First-principles data

3.1 O per nm² adsorbed on Ge(100)-(2×1) with both atoms of every dimer singly capped by Cl, reaction 1/2 O2(g) → O(surface), periodic surface cell, 1.28 nm² in area
functional: rev-vdW-DF2//r²SCAN+rVV10
remark: r2SCAN+rVV10 missed its lab check on metals; a rebuilt layer, which a real surface needn't reach
average reaction energy from zero to this coverage: -2.29 eV
average reaction energy from 1.6 per nm² to this coverage: -2.19 eV